| compound | case | functional | remark | static permittivity perpendicular to c (at fixed strain) | static permittivity along c (at fixed strain) |
|---|---|---|---|---|---|
| Be/Ge co-substituted wurtzite GaN with cation-site fractions of 16.7% Be and 16.7% Ge | unstressed, disorder represented by a single Ga32Be8Ge8N48 quasirandom cell | DFT-r2SCAN | not checked against measurements | 10.02 | 11.04 |
| Na-substituted wurtzite ZnO, 8.33% on cation sites, with 4.17% of O sites vacant to compensate | unstressed, disorder represented by a single Zn44Na4O46 quasirandom cell | DFT (LDA) | not checked against measurements | 9.19 | 9.89 |